Computed values

According to optB88-vdW//rev-vdW-DF2, the reaction Ir(Me-amd)* → Ir* + Me-amd* on Ir(111) (Me-amd: N,N'-dimethylacetamidinate) (remark: the same calculation in rev-vdW-DF2 missed its lab check) has a reaction barrier measured from the adsorbed reactant of 0.55 eV.
According to RPBE on r²SCAN geometries, a struck Ge lattice atom in cubic germanium (Fd-3m, #227) (individual trajectory, 144-atom cell, T = 0 K, struck atom bound to 4 Ge atoms and given 9.95 eV of kinetic energy, directed about 3° from [-1-1-1] and 69° from the direction of a bonding partner, Ge atom 4.2 Å forward along the recoil axis at a lateral offset of 2.1 Å) (remark: not checked against measurements) has an excess energy of the relaxed damaged cell over the undamaged cell of 4.45 eV.
At the transition-state theory on r²SCAN+rVV10 level, the reaction [C6H6N]* + RuCp2 → C5H5* + [C6H6N]Ru(C5H5) (RuCp2 = bis(cyclopentadienyl)ruthenium) at a full inhibitor layer of aniline (bound by aniline → C6H6N* + ½ H2; 4.5 per nm²), less one molecule per cell, on bare TiN(100) (1.78 nm² cell, gas at 10 Pa) (remark: not checked against measurements; from a constrained structure, not a true saddle; with estimated vibrations) shows a log10 A (s⁻¹), reaction from the adsorbed state, 250 °C of 12.8 and a log10 of the first-order rate constant for reaction of the adsorbed species, in s⁻¹, at 250 °C of -36.5.
At the one-shot HSE06 on r²SCAN+rVV10 orbitals and geometries level, a slab model of the orthorhombic Pca21 ZrO2 (001) surface (free-standing, 5 cation layers) (polar axis [001], no adsorbates, faces labeled by the initial (as-cut) polarization direction) (remark: not checked against measurements; the film left that phase as it relaxed, and what it became depends on the search; the k-mesh can miss a band edge) shows an ionisation potential at the positive polar surface of 7.74 eV, an IE of the P⁻ face of 7.99 eV, an electron affinity χ of the positively poled surface of 2.95 eV, an electron affinity (negative polarization face) of 3.20 eV and a computed Eg (counting any surface states) of 4.79 eV.
According to transition-state theory on ωB97M-V//r²SCAN+rVV10, the reaction [C11H19O2]* + Ru(EtCp)2 → EtCp* + [C11H19O2]Ru(EtCp) (Ru(EtCp)2 = bis(ethylcyclopentadienyl)ruthenium) at a full inhibitor layer of 2,2,6,6-tetramethyl-3,5-heptanedione (enol) (bound by Hthd + NH2* → C11H19O2* + NH3; 1.7 per nm²), less one molecule per cell, on amorphous Si3N4 with surface densities of 4.3 NH2 and 4.3 NH per nm² (A = 1.16 nm², P = 10 Pa) (remark: not checked against measurements; crowded by its periodic images; from a constrained structure, not a true saddle; its edge-sharing tetrahedra may be unusually reactive; one patch of a glass that a learned potential made; the reference layer relaxed to a lower form; the slab has a lower form; with estimated vibrations) has a log10 of the first-order rate constant for reaction of the adsorbed species, in s⁻¹, at 250 °C of -61.1.
According to r²SCAN-D4//ωB97X-D3(BJ), the gas-phase dissociation BH2(OSiMe3) → BH2 + OSiMe3 (remark: not checked against measurements) has an energy required to break the bond at T = 0 K of 6.23 eV.
According to rev-vdW-DF2, the tetragonal tungsten silicide(102) surface (I4/mmm, #139) (outer planes as cut: W/Si/Si/W at depths of 0.0/0.4/0.8/1.2 Å, axes: 3.2 × 3.2 × 7.9 Å) (remark: not checked against measurements) has a γ_surf (at mid-range chemical potentials) of 3.30 J/m², a γ_surf (Si-poor limit) of 3.20 J/m² and a γ_surf (Si-rich limit) of 3.41 J/m².
According to r2SCAN, an O atom (bonded to 3 In; to 4 In without the defect; 3.75 Å from the defect) at an O vacancy (charge +2; the missing O was bonded to 3 In and 1 Zn; nearest metals Zn at 2.5 Å, In at 2.6 Å, In at 2.7 Å, In at 2.7 Å and In at 3.0 Å) in amorphous InZnO_x (In/Zn = 5/1) (remark: such values missed their lab check; a learned potential made the glass) has a ¹⁷O NMR quadrupolar coupling parameter C_Q of 4.33 MHz and an electric field gradient asymmetry parameter of 0.28.
According to HSE06-D3(BJ)//r²SCAN+rVV10, the reaction SiHCl(g) → SiHCl* (addition to dangling bonds; the Si atom bridges the two sites) at an atom of a step's edge and the lower terrace's nearest (bare C and bare Si) on otherwise H-covered 4H-SiC(0001) with bilayer steps (2.62 nm² cell) (remark: not checked against measurements) has a reaction energy relative to the separated reactants of -5.21 eV.
According to r²SCAN+rVV10 + transition-state theory with a kT/h prefactor, threefold-coordinated Si atom bonded to two N and one O, close to the Si4O5N2/Si(001) interface (1.9 Å into the amorphous Si4O5N2 from interface 1, total charge 0, reaction: Si• + H2O → Si-OH + H) (remark: one path at one site in one model; an end point may not be fully relaxed; more than one step, with one saddle converged; not checked against measurements) has a log10(k_reverse [s⁻¹]) at 125 °C, incl. ZPE of 5.4 and a log10(k_reverse [s⁻¹]) at 400 °C, incl. ZPE of 8.7.
According to r2SCAN, an In atom (bonded to 5 O at 2.07 to 2.21 Å) in low-density a-InGaZnO4 model with ρ = 5.24 g·cm⁻³ (undefected host, quenched structure no. 1) (remark: such values missed their lab check, which had only other elements; a learned potential made the glass) has a C_Q(¹¹⁵In) of 278 MHz and an electric field gradient asymmetry parameter of 0.82.
At the ωB97M-V//ωB97X-D3(BJ) level, gaseous TiCpF2 (name: (cyclopentadienyl)difluorotitanium) shows a Ti 3d AO contribution to the ionized MO (vertical ionization) of 82 %, a Ti 4s AO contribution to the ionized MO (vertical ionization) of 8 %, a share of the vertical-ionization hole orbital not accounted for by the isolated atoms' occupied shells of 5 % and an rms radius of the orbital vacated by ionization without geometry relaxation of 1.1 Å.
At the HSE06 level, a Si dangling bond (backed by three Si, a model of the Pb1 centre) with P in place of the Si near the interface of SiO2 on Si(001) (0.7 Å into the Si from interface 2) (remark: one site in one model) shows a total spin magnetisation in charge state 0 of 0.00 Bohr magnetons, a distance from the P atom to its nearest bonded neighbor, Si, in the 0 charge state of 2.288 Å and a net atomic charge on the P atom from IAO population analysis, charge state 0 of -0.34 e.
According to r²SCAN (VASP), Se on Au's site at the intrinsic stacking fault on (111) in Au (Fm-3m) (relative to its site in the bulk) (remark: not checked against measurements) has a site energy at 1.2 Å from the fault center (hexagonal stacking) of -0.102 eV, an E_site at d = 3.6 Å from the fault center (cubic layer) of -0.055 eV, an E_site at d = 6.0 Å from the fault center (cubic layer) of -0.013 eV and an E_site at d = 10.7 Å from the fault center (cubic layer) of -0.001 eV.
At the PBEsol level, sub-stoichiometric tetragonal ZrO2 (P42/nmc) with 1.56% uncompensated vacancies on O sites (Zr32O63 supercell in its lowest-energy orientation, clamped to the -2% biaxially strained (111) plane of the polar phase) (remark: not checked against measurements) shows a min(apc, bpc, cpc) of 5.049 Å, a bpc (apc ≤ bpc ≤ cpc) of 5.050 Å and a longest cell edge in the pseudocubic setting of 5.184 Å.
At the scalar-relativistic r²SCAN level, a pair of neutral W and Pt atoms in vacuum (lowest electronic state identified) shows an energy separation of the two lowest-lying electronic configurations found at an internuclear distance of 1.6 Å of 0.41 eV, an energy separation of the two lowest-lying electronic configurations found at an internuclear distance of 1.8 Å of 0.02 eV, an energy separation of the two lowest-lying electronic configurations found at an internuclear distance of 2 Å of 0.32 eV and an energy separation of the two lowest-lying electronic configurations found at an internuclear distance of 2.2 Å of 0.54 eV.
At the ωB97X-D3(BJ) level, gaseous AuO⁺ (triplet, cation of: gold monoxide) shows a net atomic charge of gold in the Hirshfeld scheme of 0.83 e, a net atomic charge of oxygen in the Hirshfeld scheme of 0.17 e, an Au Hirshfeld spin population of 0.28 and an O Hirshfeld spin population of 1.72.
According to harmonic transition-state theory on RPBE//rev-vdW-DF2, the reaction Rh(acac)3* + H* → Rh(acac)2* + Hacac* on Rh(111) precovered with 7.6 H per nm² (1.57 nm² cell, Hacac: acetylacetone (enol), acac: acetylacetonate) (remark: the barrier may be too high, as the path starts above the reactants' lowest state; DFT didn't follow the whole path; may be too fast, as any rise to the separated fragments isn't counted) has a log10 of the forward rate coefficient in s⁻¹ per surface site at 200 °C, for unit coverages of the reactants of -2.6, a log10 of the forward rate coefficient in s⁻¹ per surface site at 300 °C, for unit coverages of the reactants of 0.5 and a log10 of the forward rate coefficient in s⁻¹ per surface site at 400 °C, for unit coverages of the reactants of 2.7.
According to rev-vdW-DF2, the reaction TiBr3* → TiBr2* + Br* on Al-terminated γ-TiAl(110) has a d(Ti–Br) at the transition state for the bond being cleaved of 4.32 Å, a modulus of the imaginary harmonic frequency of the transition structure on a rigid slab of 15 cm-1, a transition-state net Bader charge of the adsorbate of -1.14 e and a zero-point energy correction to the forward activation energy of -0.01 eV.
According to HSE06, C on Si's site next to interstitial H in diamond cubic Si (Fd-3m) (in its lowest form at each charge) has a V_rel (q = 0) of -10.3 Å^3, a rate of change of formation energy with (001) in-plane biaxial tensile strain at charge 0 of 79 meV/%, a dE_f/dε for uniaxial stress ∥ [110] (ε > 0 in tension, q = 0, min. over orientations) of -19 meV/% and a dE_f/dε for uniaxial stress ∥ [110] (ε > 0 in tension, q = 0, max. over orientations) of 94 meV/%.
According to LAK on r²SCAN geometries, a Ga atom (bonded to 5 O; 3.59 Å from the defect) at an O vacancy holding one H (charge +1; as H on metal; the missing O was bonded to 3 Ga; nearest metals Ga at 1.9 Å, Ga at 2.1 Å, Ga at 2.3 Å, In at 3.0 Å and Ga at 3.4 Å) in amorphous In-Ga oxide (In:Ga = 1:5) (remark: such values missed their lab check; a learned potential made the glass) has a quadrupole interaction constant C_Q of the ⁷¹Ga nucleus of -16.8 MHz.
According to optB86b-vdW on r²SCAN geometries, Mo diffusing by the vacancy mechanism in hexagonal niobium(III) nitride (P-6m2, #187) (replacing niobium, with a niobium-site vacancy as its partner) (remark: the same calculation in r2SCAN missed its lab check) has an activation energy of diffusion at a fixed vacancy concentration of 3.14 eV.
According to LDA, polar orthorhombic (Pca21) ZrO2 with Ge on 3.12% of the cation sites and uncompensated vacancies on 1.56% of the O sites (stress-free, one quasi-random Zr31GeO63 cell, single domain, axis 1 the long one and 3 along the polarization as counted from fluorite) (remark: not checked against measurements) has a piezoelectric coefficient d33 of -3.7 pm/V, a piezoelectric coefficient d31 of -0.6 pm/V, a piezoelectric coefficient d32 of -3.4 pm/V, a piezoelectric coefficient d15 of -4.1 pm/V, a piezoelectric coefficient d24 of 9.2 pm/V and a d33,f (clamped film, along c) of -5.08 pm/V.
At the harmonic transition-state theory on optB88-vdW//rev-vdW-DF2 level, the reaction SiBrI3* → SiBrI2* + I* on Si-terminated TaSi2(10-12) (remark: the same calculation in rev-vdW-DF2 missed its lab check on barriers) shows a log10 of the forward rate constant in s⁻¹ at 200 °C of 11.2, a log10 of the forward rate constant in s⁻¹ at 300 °C of 11.4, a log10 of the forward rate constant in s⁻¹ at 400 °C of 11.6 and a log10 of the reaction probability per incident gas molecule at 300 °C of -0.1.